Simulation summary

* Ge3Si5 in No. 35: GFN1-xTB (tight binding) calculated band gap 0.23 eV
* MgZnAl4O8 in No. 8, +1.5% equibiaxial strain in (001), other strain components zero: DFT (PBE) calculated band gap 3.10 eV